Simulation summary

When AlGaPN in Pm is calculated with PBEsol, the lowest optical phonon at the zone centre (negative if imaginary) is 97.77 cm⁻¹.